Calculated properties

HiPr-amd adsorbed on Co/Si-terminated CoSi2(110), HiPr-amd: N,N'-diisopropylacetamidine; rev-vdW-DF2; minimum adsorbate–surface C–Si distance: 1.94 Å; minimum adsorbate–surface N–Si distance: 1.79 Å; minimum adsorbate–surface N–Co distance: 2.13 Å; maximum C–C bond distance in the adsorbate: 1.53 Å; max. C-N bond length (adsorbate): 1.56 Å
CH2C on the Ni/Si-terminated NiSi(010) surface (b < a < c setting); rev-vdW-DF2; minimum adsorbate–surface C–Si distance: 1.89 Å; minimum adsorbate–surface C–Ni distance: 2.15 Å; C–C bond length in the adsorbate: 1.40 Å; max. C-H bond length (adsorbate): 1.10 Å
adsorbed CH2 on the clean (001) surface of C54-TiSi2, non-dissociative adsorption, θ = 0.64 nm⁻²; rev-vdW-DF2 (remark: the thin slab distorts; the surface is metastable, as it has a lower form); shortest C-Si bond length between adsorbate and surface: 1.95 Å